{"compound": "O interstitial in a TiN(001)-electroded amorphous HfO2 stack with 5.2 extra O atoms per nm² of area", "system": "at interface 2, 1.8 Å away from the last atomic plane of the electrode, 8.6×10¹³ cm⁻²", "method": "LAK", "remark": "one site in one model; the defect moves or rebonds away from this site; includes a wider rearrangement of the stack; only its sign was checked against measurements", "shift of the electron barrier (positive if the effective work function rises) [eV]": 0.22}